Simulation summary

Formula, Symmetry, Case, Theory, Remark, Result
"Si(100)-(2×1), with one H on each dimer atom", -, "band of the symmetric B-Cl stretch of Cl bonded to B (mixed with the motion of the slab's own bonds; Si-B stretch of B bonded to two Cl and Si; one mode per cell) at the reacting site after the step Si-H* + BCl3 → Si-BCl2* + HCl, 1.2 nm² cell", DFT (PBEsol), "the product may have lower forms; less sure, as it couples to atoms that were held", vibrational frequency in the harmonic approximation 436 cm-1
hydroxylated m-HfO2(-111) with 2.3 terminal and 2.3 bridging OH groups per nm², -, "band of the skeletal bend at C bonded to Mo and O (mixed with the skeletal bend at Mo bonded to five C and O; skeletal bend at O bonded to C and Hf; the 3rd highest in wavenumber of 3 such; 4 modes per cell) at the reacting site after the step Mo(CO)6 → Mo(CO)5* + CO, in-plane cell area of 1.3 nm²", rev-vdW-DF2, such values missed their lab check in r2SCAN+rVV10; the product may have lower forms, intensity-weighted average harmonic wavenumber 375 cm-1
β-N4Si3, -, "V_N-C_Si associate, charge +3, Cs symmetry, local vibrational mode: the 2nd highest of 2", r2SCAN meta-GGA, -, vibrational frequency in the harmonic approximation 1225 cm-1; harmonic frequency with ¹³C substituted for ¹²C at the defect C atom 1197 cm-1
HfSiO4, I41/amd, "F on O's site next to interstitial H, charge 0, C1 symmetry, local vibrational mode: the highest of 4, mainly a stretch of Si-H", RPBE at r²SCAN's lattice, -, "harmonic vibrational frequency (96-site supercell, single k-point) 2292 cm-1"
amorphous SiO2 surface model (OH coverage = 4.1 nm⁻²), -, "band of the rock of CH3 bonded to N (the 3rd highest in wavenumber of 4 such; one mode per cell) at the reacting site before the step O-H* + O-SiMe2(NMe2)* → (O)2SiMe2* + HNMe2 (earlier: SiMe2(NMe2)2 binds at O-H and loses NMe2 as HNMe2), in-plane cell area of 1.5 nm²", rev-vdW-DF2, "such values missed their lab check in r2SCAN+rVV10; one small patch, and a learned potential made the glass", vibrational frequency in the harmonic approximation 1081 cm-1
pristine (0001) facet of alpha-Al2O3, -, "band of the rock of CH3 bonded to Si (the highest in wavenumber of 3 such; 3 modes per cell) at the reacting site after the step SiMe3(NMe2) → SiMe3* + NMe2*, in-plane cell area of 1.4 nm²", DFT (PBEsol), such values missed their lab check in r2SCAN+rVV10; the product may have lower forms, intensity-weighted average harmonic wavenumber 840 cm-1
diamond-cubic Ge, Fd-3m, "P on Ge's site next to interstitial H, at the measured lattice, charge 0, C3v symmetry, local vibrational mode: the 2nd highest of 4, a bend or wag of H across its bond to Ge, 2-fold degenerate", DFT (PBEsol), the structure may be metastable in r2SCAN, "harmonic vibrational frequency (64-site supercell, single k-point) 668 cm-1"
gaseous CClBr⁺, -, "doublet, cation of: bromochloromethylene", ωB97X-D3(BJ), -, "vibrational wavenumber in the harmonic approximation (mode 1 out of 3, lowest first) 283 cm-1; vibrational wavenumber in the harmonic approximation (mode 2 out of 3, lowest first) 657 cm-1; vibrational wavenumber in the harmonic approximation (mode 3 out of 3, lowest first) 1201 cm-1"
4H-CSi, #186, "C_i-P_Si associate, 4H polytype, charge -1, C1 but nearly Cs symmetry, local vibrational mode: the highest of 3, an asymmetric C-C-P stretch", PBEsol at r²SCAN's lattice, -, vibrational frequency in the harmonic approximation 1390 cm-1
saturated AlN(10-10) with one Al–NH2 bond per topmost Al and one N–H bond per topmost N, -, "band of the rock of NH2 bonded to Al (mixed with the wag of NH2 bonded to Al; bend of NH bonded to Al and Hf; the lower in wavenumber of 2 such; one mode per cell) at the reacting site after the step N-H* + Hf(NMe2)4 → N-Hf(NMe2)3* + HNMe2, in-plane cell area of 0.9 nm²", rev-vdW-DF2, "the product may have lower forms; less sure, as it couples to atoms that were held", vibrational frequency in the harmonic approximation 647 cm-1
gaseous NbOBr2⁻, -, "triplet, anion of: dibromooxoniobium", ωB97X-D3(BJ), -, "vibrational wavenumber in the harmonic approximation (mode 1 out of 6, lowest first) 59 cm-1; vibrational wavenumber in the harmonic approximation (mode 2 out of 6, lowest first) 99 cm-1; vibrational wavenumber in the harmonic approximation (mode 3 out of 6, lowest first) 154 cm-1; vibrational wavenumber in the harmonic approximation (mode 4 out of 6, lowest first) 209 cm-1; vibrational wavenumber in the harmonic approximation (mode 5 out of 6, lowest first) 282 cm-1; vibrational wavenumber in the harmonic approximation (mode 6 out of 6, lowest first) 992 cm-1"
wurtzite GaN, P63mc, "interstitial N, charge 0, Cs symmetry, local vibrational mode: the 3rd highest of 4, in a phonon gap", PBEsol at r²SCAN's lattice, "its lab check passed, but had no case like this", vibrational frequency in the harmonic approximation 438 cm-1
"amorphous Si2N2O slab bearing 1.7 NH2, 3.4 OH and 3.4 NH per square nanometer of surface", -, "band of the O-H stretch of OH bonded to Si (the lower in wavenumber of 2 such; one mode per cell), in-plane cell area of 1.2 nm²", rev-vdW-DF2, "such values missed their lab check in r2SCAN+rVV10; one small patch, and a learned potential made the glass", vibrational frequency in the harmonic approximation 3576 cm-1